In3Ga3PSb5 (Cm, monoclinic), neutral P antisite on the Sb site (P_{Sb}) (site 4 of 5), 36-atom cell, from the pure elements by GGA-PBEsol → E_f -0.29 eV
PdCu4 (C2/m, monoclinic), neutral Pd vacancy (V_{Pd}), 30-atom cell, Pd-rich by HSE (remark: doubtful: it includes the strain energy of another functional's geometry) → E_f 1.45 eV
Pb2HfRuO6 (I4/m), neutral O vacancy (site 2 of 2), 30-atom cell, from the pure elements by r²SCAN → E_f 4.14 eV
Ba2Pd6AlB (C2/m, monoclinic), neutral Pd vacancy (V_{Pd}), 30-atom cell, from the pure elements by N12 (remark: doubtful: it includes the strain energy of another functional's geometry) → E_f 1.68 eV